{"formula": "ScZrTi₂P₂", "sg": "I4mm", "xc": "TM", "volume [Å^3/atom]": 16.3}
{"formula": "ordered Cd₀.₅Zn₀.₅S₀.₆₂₅Se₀.₃₇₅", "sg": "P3m1", "xc": "HSE", "calculated band gap [eV]": 1.60}